First-principles data

initially bare (110)-oriented rutile GeO2 after a surface uptake of 5.6 × 10¹⁴ HCl/cm², 1.07 nm^2 surface supercell by r2SCAN+rVV10 (remark: from a provisional projection; sensitive to the slab's thickness) -> mean H-O ICOHP (added H bonded to 1 O) -8.68 eV, mean H-O bond order ICOBI (added H bonded to 1 O) 0.70